First-principles data

Calculations on Si (Fd-3m) with Be on 0.781% of the Si sites (3.9×10²⁰ cm⁻³) (periodic array of neutral dopants, at the undoped r2SCAN lattice, site symmetry -43m) with r²SCAN (remark: not checked against measurements) yield an interatomic distance from Be averaged over its first nearest neighbors (1NN) of 2.235 Å, a Be off-centering distance of 0.00 Å and an avg. NN bond length of the replaced host atom (undoped) of 2.357 Å.